With r²SCAN, we obtain for rhombohedral GaNiMgSr in R3m, No. 160 a unscreened plasma energy of free electrons of 4.43 eV, a least unscreened plasma energy over polarisations of 2.00 eV, a lowest plasmon of 3.07 eV, a width of clear window above plasmon of 0.00 eV, a plasmonic quality −ε1/ε2 at 633 nm of 0.21 and a sunlight absorbed by an opaque piece of 38 %.